Relaxed structures from a DFT study of Si on Ga's site at the P core of the Lomer edge dislocation in GaP (F-43m)

They can include metastable forms and reference structures, such as a clean host or a free molecule. Learned potentials proposed many of the starting structures, and made any amorphous part.

The defect in the dipole's cell (Ga279P280Si, charge -1), relaxed in r2SCAN:
560
Lattice="19.1433 -19.3605 -1.9294 19.1434 19.3605 1.9258 0 0 15.4207" pbc="T T T"
Ga 19.19 -17.287 -0.008
P 21.206 -15.91 -0.001
P 17.419 -15.818 0.01
Ga 19.667 -11.762 0.001
Ga 23.498 -11.804 -0.001
Ga 15.91 -11.676 -0.004
Ga 12.15 -11.512 -0.003
P 25.494 -10.459 -0.002
P 21.602 -10.381 -0.001
P 10.211 -10.257 -0.001
P 14.08 -10.262 -0.001
P 17.822 -10.337 -0.001
Ga 8.295 -6.415 -0.001
Ga 12.119 -6.415 -0.001
Ga 15.871 -6.311 -0.001
Ga 19.592 -6.222 -0.002
Ga 23.452 -6.207 -0.002
Ga 27.376 -6.143 -0.003
Ga 31.303 -6.127 -0.003
P 10.207 -5.16 -0.001
P 6.459 -5.024 -0.001
P 13.955 -5.024 -0.001
P 17.656 -4.84 -0.002
P 21.467 -4.828 -0.002
P 25.352 -4.774 -0.002
P 33.335 -4.767 -0.003
P 29.327 -4.687 -0.002
Ga 9 -1.19 -0.001
Ga 11.42 -1.19 -0.001
Si 30.478 -1.159 -0.006
Ga 5.333 -0.789 0
Ga 15.089 -0.789 -0.002
Ga 1.483 -0.701 0
Ga 18.946 -0.713 -0.002
Ga 22.837 -0.663 -0.002
Ga 26.846 -0.594 -0.002
Ga 35.836 -0.571 -0.004
P 18.787 -18.64 1.918
Ga 17.607 -14.487 1.935
Ga 21.405 -14.548 1.927
P 23.414 -13.199 1.927
P 19.561 -13.122 1.933
P 15.838 -12.997 1.926
Ga 10.209 -8.967 1.926
Ga 14.069 -8.97 1.926
Ga 17.824 -8.998 1.926
Ga 21.602 -8.995 1.927
Ga 25.484 -9.03 1.927
P 8.274 -7.706 1.927
P 12.142 -7.705 1.926
P 15.947 -7.626 1.927
P 19.689 -7.591 1.926
P 23.532 -7.612 1.926
P 27.41 -7.575 1.93
Ga 10.207 -3.881 1.927
Ga 6.576 -3.715 1.927
Ga 13.838 -3.716 1.927
Ga 17.463 -3.483 1.926
Ga 21.282 -3.452 1.925
Ga 25.215 -3.373 1.928
Ga 33.473 -3.334 1.898
Ga 29.317 -3.248 1.936
P 8.451 -2.428 1.926
P 11.964 -2.429 1.927
P 4.919 -2.128 1.927
P 15.495 -2.127 1.926
P 19.281 -2.064 1.926
P 23.137 -2.033 1.924
P 31.456 -1.976 1.923
P 35.552 -2.003 1.9
P 27.138 -1.945 1.937
Ga 7.867 1.833 1.927
Ga 12.557 1.834 1.927
Ga 3.899 2.018 1.927
Ga 16.531 2.014 1.926
Ga 20.392 2.061 1.925
Ga 24.179 2.115 1.916
Ga 34.618 2.152 1.852
Ga 31.046 2.499 1.908
Ga 27.702 2.584 1.927
P 10.214 2.986 1.927
P 6.002 3.334 1.927
P 14.427 3.331 1.927
P 18.376 3.442 1.926
P 22.196 3.493 1.925
P 25.758 3.775 1.929
P 32.966 3.751 1.923
P 29.4 4.076 1.908
Ga 8.273 7.416 1.927
Ga 12.149 7.417 1.927
Ga 16.066 7.558 1.926
Ga 19.902 7.592 1.926
Ga 23.651 7.691 1.925
Ga 27.42 7.844 1.922
P 10.21 8.881 1.927
P 14.068 8.905 1.926
P 17.965 8.976 1.926
P 21.739 9.026 1.925
P 25.488 9.093 1.924
Ga 19.959 13.146 1.926
Ga 23.685 13.051 1.925
Ga 16.1 13.163 1.926
P 18.084 14.54 1.926
P 21.9 14.521 1.926
Ga 19.165 -17.301 3.849
P 33.33 -4.752 3.834
Ga 35.855 -0.66 3.84
Ga 31.93 -0.571 3.82
P 34.055 0.818 3.812
P 28.231 1.287 3.848
Ga 33.045 5.08 3.84
Ga 29.372 5.34 3.834
P 27.436 6.553 3.844
Ga 18.256 15.929 3.846
P 20.274 17.301 3.849
P 17.366 -15.863 3.851
P 21.184 -15.918 3.852
Ga 19.665 -11.763 3.859
Ga 23.495 -11.806 3.855
Ga 15.908 -11.673 3.852
Ga 12.148 -11.513 3.852
P 25.493 -10.461 3.855
P 21.599 -10.382 3.856
P 10.21 -10.258 3.853
P 14.077 -10.262 3.854
P 17.82 -10.337 3.854
Ga 8.294 -6.415 3.854
Ga 12.119 -6.415 3.854
Ga 15.871 -6.311 3.854
Ga 19.591 -6.222 3.853
Ga 23.45 -6.209 3.854
Ga 27.371 -6.146 3.865
Ga 31.311 -6.124 3.853
P 10.207 -5.161 3.854
P 6.459 -5.024 3.855
P 13.954 -5.024 3.854
P 17.656 -4.84 3.853
P 21.467 -4.828 3.853
P 25.351 -4.778 3.854
P 29.322 -4.695 3.864
Ga 8.996 -1.189 3.854
Ga 11.418 -1.189 3.854
Ga 5.323 -0.789 3.854
Ga 15.09 -0.789 3.854
Ga 1.464 -0.708 3.851
Ga 18.946 -0.713 3.853
Ga 22.832 -0.67 3.851
Ga 26.777 -0.583 3.852
P 7.427 0.516 3.854
P 12.989 0.516 3.854
P 3.522 0.669 3.853
P 16.895 0.667 3.853
P 20.77 0.714 3.853
P 24.655 0.787 3.852
P 30.472 1.284 3.86
Ga 10.212 4.452 3.855
Ga 6.158 4.716 3.856
Ga 14.266 4.715 3.854
Ga 18.164 4.809 3.854
Ga 21.977 4.853 3.852
Ga 25.66 5.093 3.855
P 8.253 5.97 3.855
P 12.171 5.97 3.854
P 16.154 6.16 3.854
P 20.017 6.223 3.854
P 23.723 6.368 3.854
P 31.291 6.567 3.85
Ga 10.207 10.326 3.856
Ga 14.072 10.339 3.854
Ga 17.956 10.368 3.854
Ga 21.733 10.367 3.853
Ga 25.493 10.389 3.852
P 23.614 11.733 3.852
P 12.139 11.794 3.856
P 16.024 11.753 3.853
P 19.866 11.774 3.853
Ga 22.089 15.881 3.853
P 18.784 -18.644 5.781
Ga 21.395 -14.554 5.78
Ga 17.584 -14.51 5.78
P 23.406 -13.204 5.78
P 19.545 -13.137 5.78
P 15.837 -12.995 5.781
Ga 10.208 -8.968 5.782
Ga 14.067 -8.97 5.781
Ga 17.822 -8.998 5.781
Ga 21.602 -8.993 5.781
Ga 25.483 -9.033 5.785
P 8.274 -7.706 5.782
P 12.141 -7.706 5.782
P 15.946 -7.625 5.781
P 19.689 -7.591 5.781
P 23.533 -7.612 5.781
P 27.411 -7.579 5.788
Ga 10.207 -3.881 5.782
Ga 6.576 -3.715 5.782
Ga 13.838 -3.715 5.782
Ga 17.465 -3.482 5.781
Ga 21.287 -3.453 5.78
Ga 25.226 -3.376 5.779
Ga 33.475 -3.37 5.773
Ga 29.351 -3.241 5.772
P 8.451 -2.428 5.782
P 11.963 -2.428 5.782
P 4.917 -2.128 5.782
P 15.496 -2.127 5.781
P 19.284 -2.064 5.781
P 23.145 -2.033 5.78
P 35.552 -2.025 5.774
P 27.153 -1.933 5.78
P 31.548 -1.929 5.762
Ga 7.858 1.832 5.782
Ga 12.556 1.833 5.782
Ga 3.884 2.014 5.782
Ga 16.531 2.014 5.781
Ga 20.391 2.06 5.78
Ga 24.176 2.117 5.78
Ga 34.526 2.112 5.762
Ga 27.705 2.568 5.776
Ga 31.007 2.569 5.781
P 10.21 2.984 5.782
P 5.991 3.331 5.782
P 14.427 3.331 5.782
P 18.375 3.442 5.781
P 22.194 3.494 5.781
P 25.761 3.768 5.78
P 32.947 3.771 5.778
P 29.355 4.115 5.777
Ga 8.272 7.415 5.783
Ga 12.149 7.417 5.782
Ga 16.066 7.558 5.782
Ga 19.902 7.592 5.781
Ga 23.651 7.691 5.781
Ga 27.422 7.84 5.773
P 10.21 8.88 5.783
P 14.068 8.905 5.782
P 17.965 8.976 5.781
P 21.739 9.027 5.781
P 25.489 9.091 5.777
Ga 23.686 13.049 5.781
Ga 19.957 13.148 5.779
Ga 16.095 13.169 5.775
P 18.082 14.544 5.774
P 21.9 14.52 5.78
Ga 19.165 -17.301 7.712
P 17.366 -15.862 7.71
P 21.184 -15.919 7.709
Ga 19.664 -11.764 7.703
Ga 23.493 -11.809 7.706
Ga 15.907 -11.673 7.711
Ga 12.147 -11.513 7.711
P 25.49 -10.466 7.707
P 21.598 -10.384 7.705
P 10.21 -10.258 7.71
P 14.077 -10.262 7.709
P 17.82 -10.337 7.708
Ga 8.295 -6.415 7.71
Ga 12.119 -6.415 7.709
Ga 15.871 -6.31 7.709
Ga 19.593 -6.221 7.708
Ga 23.453 -6.208 7.708
Ga 27.381 -6.132 7.708
Ga 31.323 -6.128 7.708
P 10.207 -5.161 7.709
P 6.46 -5.024 7.71
P 13.955 -5.024 7.709
P 17.657 -4.84 7.708
P 21.469 -4.828 7.708
P 25.357 -4.773 7.708
P 33.343 -4.767 7.707
P 29.351 -4.661 7.708
Ga 8.996 -1.189 7.709
Ga 11.418 -1.188 7.709
Ga 5.321 -0.79 7.71
Ga 15.09 -0.789 7.709
Ga 1.463 -0.712 7.71
Ga 18.947 -0.714 7.709
Ga 22.834 -0.671 7.708
Ga 35.863 -0.669 7.707
Ga 26.786 -0.582 7.708
Ga 31.921 -0.585 7.707
P 7.425 0.515 7.71
P 12.989 0.516 7.709
P 3.518 0.667 7.71
P 16.896 0.667 7.708
P 20.771 0.713 7.708
P 24.658 0.785 7.709
P 34.042 0.791 7.707
P 28.233 1.29 7.708
P 30.474 1.288 7.708
Ga 10.21 4.451 7.709
Ga 6.152 4.714 7.71
Ga 14.266 4.715 7.709
Ga 18.163 4.809 7.709
Ga 21.976 4.854 7.709
Ga 25.663 5.089 7.708
Ga 33.046 5.088 7.707
Ga 29.355 5.36 7.708
P 8.25 5.967 7.71
P 12.17 5.969 7.709
P 16.154 6.16 7.709
P 20.016 6.224 7.709
P 23.725 6.365 7.708
P 27.422 6.567 7.708
P 31.286 6.568 7.707
Ga 10.21 10.325 7.711
Ga 14.075 10.339 7.709
Ga 17.956 10.37 7.707
Ga 21.732 10.369 7.708
Ga 25.496 10.384 7.708
P 23.616 11.73 7.708
P 12.142 11.795 7.709
P 16.024 11.757 7.705
P 19.866 11.776 7.707
Ga 18.265 15.916 7.705
Ga 22.089 15.879 7.708
P 20.271 17.299 7.706
P 18.787 -18.64 9.643
Ga 17.607 -14.487 9.626
Ga 21.405 -14.549 9.634
P 23.413 -13.201 9.634
P 19.561 -13.123 9.628
P 15.838 -12.997 9.637
Ga 10.209 -8.967 9.638
Ga 14.069 -8.97 9.637
Ga 17.824 -8.998 9.636
Ga 21.601 -8.996 9.633
Ga 25.483 -9.033 9.631
P 8.274 -7.706 9.637
P 12.142 -7.705 9.637
P 15.947 -7.626 9.636
P 19.69 -7.591 9.635
P 23.532 -7.614 9.633
P 27.411 -7.579 9.628
Ga 10.207 -3.881 9.637
Ga 6.576 -3.715 9.637
Ga 13.838 -3.715 9.637
Ga 17.465 -3.483 9.636
Ga 21.287 -3.453 9.636
Ga 25.226 -3.377 9.637
Ga 33.475 -3.37 9.641
Ga 29.351 -3.242 9.645
P 8.451 -2.428 9.637
P 11.963 -2.428 9.637
P 4.917 -2.128 9.638
P 15.496 -2.127 9.636
P 19.285 -2.064 9.636
P 23.145 -2.034 9.636
P 35.552 -2.025 9.64
P 27.152 -1.933 9.636
Ga 7.858 1.831 9.637
Ga 12.556 1.833 9.637
Ga 3.884 2.014 9.639
Ga 16.531 2.014 9.636
Ga 20.391 2.059 9.636
Ga 24.176 2.117 9.637
Ga 27.705 2.568 9.639
Ga 31.007 2.569 9.634
P 10.21 2.984 9.637
P 5.991 3.33 9.637
P 14.427 3.33 9.637
P 18.375 3.442 9.636
P 22.194 3.494 9.636
P 25.761 3.768 9.636
P 32.947 3.771 9.636
P 29.355 4.115 9.638
Ga 8.272 7.413 9.636
Ga 12.15 7.416 9.637
Ga 16.067 7.558 9.637
Ga 19.901 7.594 9.636
Ga 23.65 7.692 9.635
Ga 27.421 7.841 9.643
P 10.211 8.879 9.637
P 14.069 8.905 9.637
P 17.964 8.979 9.637
P 21.738 9.028 9.635
P 25.489 9.091 9.639
Ga 23.687 13.05 9.635
Ga 19.961 13.145 9.636
Ga 16.104 13.159 9.637
P 18.086 14.54 9.636
P 21.901 14.52 9.636
P 31.548 -1.929 9.651
Ga 34.526 2.112 9.651
Ga 19.19 -17.287 11.57
P 21.206 -15.911 11.562
P 17.419 -15.819 11.551
Ga 19.667 -11.762 11.56
Ga 23.498 -11.805 11.562
Ga 15.91 -11.676 11.566
Ga 12.15 -11.512 11.566
P 25.494 -10.46 11.561
P 21.602 -10.382 11.561
P 10.211 -10.257 11.565
P 14.08 -10.262 11.564
P 17.822 -10.337 11.563
Ga 8.295 -6.415 11.565
Ga 12.119 -6.415 11.564
Ga 15.871 -6.311 11.564
Ga 19.592 -6.222 11.563
Ga 23.449 -6.211 11.561
Ga 27.371 -6.145 11.551
Ga 31.311 -6.124 11.563
P 10.207 -5.16 11.564
P 6.459 -5.024 11.565
P 13.955 -5.024 11.564
P 17.656 -4.84 11.564
P 21.467 -4.828 11.564
P 25.351 -4.779 11.561
P 33.331 -4.752 11.58
P 29.322 -4.693 11.554
Ga 8.997 -1.189 11.564
Ga 11.418 -1.189 11.565
Ga 5.323 -0.789 11.566
Ga 15.09 -0.789 11.564
Ga 1.464 -0.709 11.569
Ga 18.946 -0.713 11.564
Ga 22.832 -0.67 11.565
Ga 35.856 -0.66 11.574
Ga 26.777 -0.583 11.564
Ga 31.932 -0.571 11.592
P 7.427 0.516 11.566
P 12.989 0.516 11.564
P 3.522 0.669 11.567
P 16.895 0.667 11.564
P 20.77 0.714 11.564
P 24.655 0.787 11.565
P 34.056 0.818 11.601
P 28.231 1.287 11.567
P 30.472 1.284 11.555
Ga 10.212 4.452 11.564
Ga 6.158 4.715 11.564
Ga 14.267 4.715 11.564
Ga 18.164 4.809 11.564
Ga 21.977 4.853 11.565
Ga 25.66 5.093 11.561
Ga 33.045 5.08 11.574
Ga 29.371 5.34 11.581
P 8.253 5.969 11.564
P 12.171 5.97 11.564
P 16.154 6.16 11.564
P 20.017 6.224 11.564
P 23.723 6.368 11.562
P 27.436 6.553 11.571
P 31.29 6.567 11.564
Ga 10.21 10.325 11.563
Ga 14.074 10.339 11.564
Ga 17.956 10.37 11.566
Ga 21.732 10.368 11.564
Ga 25.493 10.389 11.564
P 23.613 11.734 11.564
P 12.142 11.795 11.565
P 16.024 11.757 11.568
P 19.866 11.776 11.565
Ga 18.265 15.916 11.567
Ga 22.089 15.879 11.564
P 20.272 17.299 11.565
P 18.82 -18.631 13.491
Ga 17.614 -14.484 13.491
Ga 21.41 -14.546 13.491
P 23.418 -13.197 13.491
P 19.567 -13.119 13.491
P 15.839 -13 13.492
Ga 10.209 -8.966 13.492
Ga 14.069 -8.97 13.492
Ga 17.825 -8.999 13.491
Ga 21.602 -8.995 13.491
Ga 25.484 -9.03 13.489
P 8.274 -7.705 13.492
P 12.143 -7.705 13.492
P 15.948 -7.626 13.492
P 19.69 -7.591 13.491
P 23.532 -7.613 13.491
P 27.41 -7.575 13.486
Ga 10.207 -3.881 13.492
Ga 6.576 -3.715 13.492
Ga 13.838 -3.716 13.492
Ga 17.463 -3.483 13.491
Ga 21.282 -3.452 13.492
Ga 25.215 -3.374 13.487
Ga 33.475 -3.335 13.516
Ga 29.318 -3.244 13.484
P 8.452 -2.428 13.492
P 11.964 -2.429 13.492
P 4.919 -2.128 13.494
P 15.495 -2.127 13.492
P 19.281 -2.064 13.492
P 23.137 -2.033 13.492
P 31.46 -1.975 13.489
P 35.553 -2.003 13.513
P 27.137 -1.945 13.479
Ga 7.867 1.833 13.492
Ga 12.558 1.833 13.492
Ga 3.899 2.018 13.493
Ga 16.531 2.014 13.492
Ga 20.392 2.061 13.492
Ga 24.179 2.115 13.502
Ga 31.046 2.499 13.507
Ga 27.702 2.584 13.488
P 10.214 2.985 13.492
P 6.002 3.333 13.492
P 14.428 3.331 13.492
P 18.376 3.442 13.492
P 22.196 3.493 13.492
P 25.758 3.775 13.486
P 32.966 3.751 13.491
P 29.4 4.076 13.507
Ga 8.273 7.415 13.491
Ga 12.15 7.417 13.492
Ga 16.067 7.558 13.492
Ga 19.902 7.592 13.492
Ga 23.651 7.691 13.491
Ga 27.42 7.844 13.493
P 10.21 8.88 13.491
P 14.069 8.905 13.492
P 17.965 8.976 13.492
P 21.739 9.026 13.491
P 25.488 9.093 13.492
Ga 19.957 13.148 13.494
Ga 23.685 13.051 13.491
Ga 16.095 13.168 13.498
P 18.082 14.544 13.498
P 21.899 14.521 13.492
Ga 34.618 2.151 13.561
P 7.435 0.517 15.42
P 12.989 0.516 15.42
P 3.538 0.672 15.421
P 16.895 0.667 15.419
P 20.769 0.714 15.419
P 24.667 0.778 15.419
P 34.059 0.878 15.417
P 30.462 1.155 15.418
P 28.208 1.326 15.418
Ga 10.213 4.453 15.42
Ga 6.161 4.717 15.42
Ga 14.267 4.715 15.42
Ga 18.164 4.81 15.419
Ga 21.977 4.853 15.419
Ga 25.663 5.091 15.418
Ga 33.044 5.074 15.418
Ga 29.368 5.347 15.418
P 8.255 5.971 15.42
P 12.172 5.971 15.42
P 16.154 6.16 15.419
P 20.017 6.223 15.419
P 23.725 6.366 15.418
P 27.433 6.556 15.418
P 31.292 6.567 15.418
Ga 10.207 10.326 15.419
Ga 14.072 10.339 15.419
Ga 17.956 10.368 15.42
Ga 21.733 10.367 15.419
Ga 25.493 10.389 15.418
P 23.614 11.733 15.418
P 12.139 11.794 15.418
P 16.024 11.753 15.421
P 19.866 11.774 15.419
Ga 18.257 15.929 15.426
Ga 22.089 15.881 15.419
P 20.274 17.302 15.423
